Computed values

Crystal	Symmetry	Theory	Result
Al3P2As	Imm2	MS0	computed lowest direct band-gap energy E_dir 2.142 eV
ordered LaCl1.5I1.5	P-6	HSE06	electron effective mass m* 0.85 mₑ